Q: What does B2GP-PLYP-D3(BJ)//ωB97X-D3(BJ) give for gaseous Co(acac)(C4H6)⁻ (quartet, anion of: (acetylacetonato)(butadiene)cobalt) (remark: a ground state's spin is unsure)?
A: The electronic energy difference E(doublet) − E(quartet) is 0.10 eV.